Computed values

compound	system	functional	remark	result
amorphous InGaZnO4	O atom (bonded to 1 In and 2 Ga; 3.20 Å from the defect) at interstitial H (charge +1; as a hydroxyl; nearest metals Zn at 2.2 Å, Ga at 2.4 Å, In at 2.7 Å, Ga at 2.8 Å and In at 2.9 Å)	HSE06 on r²SCAN geometries	such values missed their lab check; a learned potential made the glass	¹⁷O NMR quadrupolar coupling parameter C_Q 5.41 MHz
amorphous mixed oxide of indium, gallium and zinc in the atomic proportions 1:2:1	O atom (bonded to 1 In, 1 Ga and 1 Zn; 2.41 Å from the defect) at an O vacancy holding two H (charge +2; as one H on metal and a hydroxyl; the missing O was bonded to 2 In, 1 Ga and 1 Zn; nearest metals Zn at 2.0 Å, Ga at 2.1 Å, In at 2.5 Å, In at 2.9 Å and Ga at 3.2 Å)	r2SCAN	such values missed their lab check; a learned potential made the glass	¹⁷O NMR quadrupolar coupling parameter C_Q 5.54 MHz; EFG tensor asymmetry 0.87
amorphous Ga2O3	O atom (bonded to 3 Ga; 2.94 Å from the defect) at an O vacancy holding one H (charge -1; as H on metal; the missing O was bonded to 3 Ga; nearest metals Ga at 1.3 Å, Ga at 1.8 Å, Ga at 2.5 Å, Ga at 3.0 Å and Ga at 3.1 Å)	LAK on r²SCAN geometries	such values missed their lab check; a learned potential made the glass; metals trap two of the electrons, and in HSE06 such forms are almost never as stable as charge +1	¹⁷O NMR quadrupolar coupling parameter C_Q 4.64 MHz